* monolayer α-In2Se3 (tetrahedral In down) on Mo(110): r²SCAN+rVV10 with HSE06 band edges (remark: the sheet didn't stay whole; this method failed a lab check: a barrier's change between two contacts, against spectra) n-type Schottky barrier height 0.662 eV, p-type Schottky barrier height 0.876 eV
* Fm-3m ErSb(100) contact on Fd-3m ZnGa2O4(100): r²SCAN+rVV10 with HSE06 band edges (remark: this method failed a lab check: a barrier's change between two metals on one substrate; 4f levels left out) n-type Schottky barrier height 0.39 eV, p-type Schottky barrier height 4.03 eV